Computed values

| Compound | Space group | System | Method | Remark | Result |
|---|---|---|---|---|---|
| monoclinic Ga2O3 | - | As on the Ga site (AsGa), charge +2, on the Ga site with 4 O at 1.84 to 1.87 Å, atom: O with 1 As at 1.71 Å and 2 Ga at 1.93 to 2.13 Å, 1.7 Å from the defect | r2SCAN ΔSCF | such values missed their lab check | core-level O 1s binding-energy shift (relative to the same site in the perfect crystal) 2.17 eV; core-level O 1s binding-energy shift (relative to the mean over O's sites in the perfect crystal) 2.29 eV; initial-state part of the O 1s shift (relative to the same site in the perfect crystal) 2.21 eV; final-state (screening) part of the O 1s shift (relative to the same site in the perfect crystal) -0.04 eV |
| rearranged form of amorphous SiO2 with OH | - | recoil ejection of OH from the surface, kick along the outward normal to the group OH as a whole, which has 1 O-Si bond to the surface and whose O lies 0.31 Å below the highest atom, 1.45 nm² cell at 0 K, one trajectory after a recoil of 7.304 eV | r2SCAN molecular dynamics | a learned potential made the glass | kinetic energy of the OH along the normal (at 6.19 fs) 5.46 eV; kinetic energy of the OH along the normal (at 13.68 fs) 3.17 eV; kinetic energy of the OH along the normal (at 22.63 fs) 1.68 eV; kinetic energy of the OH along the normal (at 36.13 fs) 0.91 eV; kinetic energy of the OH along the normal (at 54.13 fs) 0.59 eV |
| monoclinic HfO2 | P2_1/c | Cu on the Hf site (CuHf), most stable geometry for each charge state | HSE06 | the supercell may bias an open shell's anisotropy; not checked against measurements | change in formation energy at a hydrostatic volume change of -1.5% (charge -2, Fermi level at the valence band top) 63 meV; change in formation energy at a hydrostatic volume change of +1.5% (charge -2, Fermi level at the valence band top) -54 meV; change in formation energy at -2% biaxial strain in the (001) plane (charge -2, Fermi level at the valence band top) 299 meV; change in formation energy at +2% biaxial strain in the (001) plane (charge -2, Fermi level at the valence band top) -216 meV; change in formation energy at -1% strain under uniaxial stress along [100] (charge -2, Fermi level at the valence band top) 68 meV; change in formation energy at +1% strain under uniaxial stress along [100] (charge -2, Fermi level at the valence band top) -75 meV |
| Si(100)-(2×1), with one Cl on each dimer atom, after replacing 1.7 Cl per nm² by F | - | removal of one surface atom as SiF2(g), 1.18 nm² cell | RPBE//r2SCAN+rVV10 | not checked against measurements; an upper bound | removal energy (at the easiest site found, with any ligands taken from the surface) 4.11 eV |